Calculated properties

amorphous HfO2 with 6.7 OH per nm², surface Hf atom (bonded to 6 O, and to O of the adsorbate; 3.3 Å below the adsorbate-free surface's top heavy atom; one of 2 alike) beside intact adsorbed hexafluoroacetylacetone (enol), coverage 0.84 per nm² by PBEsol ΔSCF on r2SCAN+rVV10 geometries (remark: its lab check passed, but had no case like this; one small patch, and a learned potential made the glass; at best metastable, as a reacted form is lower; a bond of the surface opens; less sure for a transition metal in a compound) → core-level Hf 4f7/2 binding-energy shift (relative to the substrate's own line) 0.44 eV